Calculated properties

r2SCAN+rVV10 gives antipolar orthorhombic Pbca HfO₂ with cation fractions of 6.25% barium and 12.5% tantalum (cell and ions relaxed to zero stress, single Hf₂₆Ta₄Ba₂O₆₄ SQS cell) an effective coordination number of Ta of 6.4, a mean bond length of Ta of 2.039 Å, an effective coordination number of Hf of 6.7, a mean bond length of Hf of 2.137 Å, an effective coordination number of Ba of 6.9 and a mean bond length of Ba of 2.505 Å.